SCAN+rVV10 run on Zr2TaNbGe2 (zirconium tantalum niobium germanide) (space group Immm) finished: density of states within about 0.2 eV of the Fermi level = 0.449 states/eV per atom
LDA (VWN) run on Sc2HfCdC (scandium hafnium cadmium carbide) (space group P4/mmm), using the Sc2HfInC cell parameters finished: density of states within about 0.2 eV of the Fermi level = 0.775 states/eV per atom
rVV10 run on Hf3S2SeTe3 (space group R3) finished: density of states within about 0.2 eV of the Fermi level = 0.183 states/eV per atom
DFT-LDA run on TiVB4 (titanium vanadium boride) (space group Immm) finished: density of states within about 0.2 eV of the Fermi level = 0.313 states/eV per atom
BEEF-vdW run on intermetallic MnNi2 (space group C2/m) (remark: not the ground state) finished: density of states within about 0.2 eV of the Fermi level = 0.846 states/eV per atom, spin polarisation near the Fermi level = -15.58 %, largest spin moment on one atom = 3.397 μB
SG4 run on intermetallic CoSn2 (space group I4/mcm), uniaxial [110] strain of -1.5% finished: density of states within about 0.2 eV of the Fermi level = 0.485 states/eV per atom, energy relative to the unstrained cell = 2.655 meV/atom, uniaxial stress, positive in tension = -3.059 GPa
rev-vdW-DF2 run on Ta4SiC2As (space group P-6m2) finished: density of states within about 0.2 eV of the Fermi level = 0.271 states/eV per atom
DFT (PBEsol) run on IrSi2 (space group P-62m), on the lattice of IrGa2 finished: density of states within about 0.2 eV of the Fermi level = 0.596 states/eV per atom